DFT results

Task: estimate the transition-state theory on ωB97M-V//r2SCAN+rVV10 result for the reaction Ru(cymene)(chd·H)* + H2 → RuH(cymene)* + chd·H2 on β-Si3N4(0001) with 6.0 OH and 6.0 NH per nm², carrying the product of O-H* + Ru(cymene)(chd) → O-Ru(cymene)(chd·H)* (1.50 nm² periodic slab, gas held at 10 Pa) (remark: not checked against measurements; a lower path may exist; the saddle may be that of another motion; the slab has a lower form).
Answer: Arrhenius activation energy of the surface reaction starting from the adsorbed state at 250 °C 0.65 eV, decadic logarithm of the rate coefficient in s⁻¹ for reaction out of the adsorbed state at 250 °C 6.9, log10 k<sub>r</sub> (reverse reaction, k<sub>r</sub> in s⁻¹) at 250 °C 4.9 and log10 of the probability of reaction per gas-surface collision at 250 °C -6.0

Q: What does transition-state theory on r2SCAN+rVV10 give for the reaction O-H* + MoO2(acac)2 → O-MoO2(acac)* + Hacac (MoO2(acac)2 = bis(acetylacetonato)dioxomolybdenum) at a full inhibitor layer of (dimethylamino)trimethylsilane (bound by SiMe3(NMe2) + H* → SiC3H9* + C2H7N; 2.7 per nm²) on amorphous Al<sub>2</sub>O<sub>3</sub> surface with an OH density of 7.2 nm⁻² (1.11 nm² periodic slab, gas held at 10 Pa) (remark: not checked against measurements; from a constrained structure, not a true saddle; one patch of a glass that a learned potential made; the slab has a lower form; the true top may be higher; with estimated vibrations)?
A: The Arrhenius activation energy of the surface reaction starting from the adsorbed state at 250 °C is 1.23 eV, the base-10 logarithm of the Arrhenius A factor for reaction from the adsorbed precursor state in s⁻¹ at 250 °C is 10.1, the decadic logarithm of the rate coefficient in s⁻¹ for reaction out of the adsorbed state at 250 °C is -1.7, the log10 k<sub>r</sub> (reverse reaction, k<sub>r</sub> in s⁻¹) at 250 °C is 1.5 and the log10 of the probability of reaction per gas-surface collision at 250 °C is -12.7.

Q: What does transition-state theory on optB88-vdW//r2SCAN+rVV10 give for the reaction HfCl4 → HfCl3* + Cl* at a full inhibitor layer of imidazole (bound by imidazole → C3H3N2* + ½ H2; 6.1 per nm²), less one molecule per cell, on bare W(110) surface (1.48 nm² periodic slab, gas held at 10 Pa) (remark: not checked against measurements; an unconfirmed saddle; the inhibitors move aside, over an unknown barrier; with estimated vibrations)?
A: The Arrhenius activation energy of the surface reaction starting from the adsorbed state at 250 °C is 0.32 eV, the decadic logarithm of the rate coefficient in s⁻¹ for reaction out of the adsorbed state at 250 °C is 10.0, the log10 k<sub>r</sub> (reverse reaction, k<sub>r</sub> in s⁻¹) at 250 °C is 10.2 and the log10 of the gross forward rate per site in s⁻¹ at 250 °C, not corrected for the reverse reaction is 4.1.

Q: What does transition-state theory on rev-vdW-DF2//r2SCAN+rVV10 give for the reaction Hf(NMe2)4 → HfC8H24N4(H)* (in which the surface's O-H bond parts, with what it took from the surface in brackets; Hf(NMe2)4 = tetrakis(dimethylamido)hafnium) at a full inhibitor layer of isopropanol (bound by iPrOH + OH* → C3H7O* + H2O; 5.0 per nm²), less one molecule per cell, on amorphous HfO2 with 6.7 OH per nm² (1.19 nm² cell, gas at 10 Pa) (remark: not checked against measurements; one patch of a glass that a learned potential made; with estimated vibrations)?
A: The Arrhenius activation energy of the surface reaction starting from the adsorbed state at 250 °C is 1.10 eV, the decadic logarithm of the rate coefficient in s⁻¹ for reaction out of the adsorbed state at 250 °C is -0.7 and the log10 of the gross forward rate per site in s⁻¹ at 250 °C, not corrected for the reverse reaction is -13.1.

Q: What does transition-state theory on r2SCAN+rVV10 give for the reaction OH* + Si(OH)(OtBu)3 → C12H27O4Si* + H2O (Si(OH)(OtBu)3 = tris(tert-butoxy)(hydroxy)silane) at a full inhibitor layer of (dimethylamino)trimethylsilane (bound by SiMe3(NMe2) + H* → SiC3H9* + C2H7N; 2.8 per nm²) on amorphous SiO<sub>2</sub> surface with an OH density of 4.1 nm⁻² (1.45 nm² periodic slab, gas held at 10 Pa) (remark: not checked against measurements; one patch of a glass that a learned potential made; the slab has a lower form; with estimated vibrations)?
A: The Arrhenius activation energy of the surface reaction starting from the adsorbed state at 250 °C is 2.71 eV, the base-10 logarithm of the Arrhenius A factor for reaction from the adsorbed precursor state in s⁻¹ at 250 °C is 12.6, the decadic logarithm of the rate coefficient in s⁻¹ for reaction out of the adsorbed state at 250 °C is -13.5 and the log10 of the probability of reaction per gas-surface collision at 250 °C is -27.2.

Q: What does transition-state theory on optB88-vdW//r2SCAN+rVV10 give for the reaction Mo(CO)6 → Mo(CO)5* + CO* at a full inhibitor layer of aniline (bound by aniline → C6H6N* + ½ H2; 4.5 per nm²) on pristine TiN(100) (1.78 nm² periodic slab, gas held at 10 Pa) (remark: not checked against measurements; from a constrained structure, not a true saddle; the inhibitors move aside, over an unknown barrier; with estimated vibrations)?
A: The Arrhenius activation energy of the surface reaction starting from the adsorbed state at 250 °C is 4.18 eV, the decadic logarithm of the rate coefficient in s⁻¹ for reaction out of the adsorbed state at 250 °C is -29.7 and the log10 of the probability of reaction per gas-surface collision at 250 °C is -43.1.

Task: estimate the transition-state theory on rev-vdW-DF2//r2SCAN+rVV10 result for the reaction Hf(NMe2)4 → C8H23HfN4* + H* (by C-H scission; Hf(NMe2)4 = tetrakis(dimethylamido)hafnium) at a full inhibitor layer of diethyl disulfide (bound by Et2S2 → 2 C2H5S*; 2.5 per nm²) on bare Ru(0001) surface (1.57 nm² periodic slab, gas held at 10 Pa) (remark: not checked against measurements; the inhibitors move aside, over an unknown barrier; with estimated vibrations).
Answer: Arrhenius activation energy of the surface reaction starting from the adsorbed state at 250 °C 1.07 eV, decadic logarithm of the rate coefficient in s⁻¹ for reaction out of the adsorbed state at 250 °C -1.7, log10 k<sub>r</sub> (reverse reaction, k<sub>r</sub> in s⁻¹) at 250 °C 10.9 and log10 of the probability of reaction per gas-surface collision at 250 °C -16.2

Q: What does transition-state theory on HSE06-D3(BJ)//r2SCAN+rVV10 give for the reaction O-H* + Ru(EtCp)(dmpd) → O-Ru(EtCp)* + Hdmpd (Ru(EtCp)(dmpd) = (2,4-dimethylpentadienyl)(ethylcyclopentadienyl)ruthenium) on native oxide of molybdenum, modeled as amorphous MoO<sub>3</sub> with 4.1 OH per nm² (1.46 nm² periodic slab, gas held at 10 Pa) (remark: r2SCAN+rVV10 missed its lab check on sticking probabilities; an electron probably moves on adsorption; an upper limit; from a constrained structure, not a true saddle; its electronic state is in doubt; one patch of a glass that a learned potential made; the adsorbed molecule is an ion; with estimated vibrations)?
A: The Arrhenius activation energy of the surface reaction starting from the adsorbed state at 250 °C is 1.89 eV and the decadic logarithm of the rate coefficient in s⁻¹ for reaction out of the adsorbed state at 250 °C is -6.3.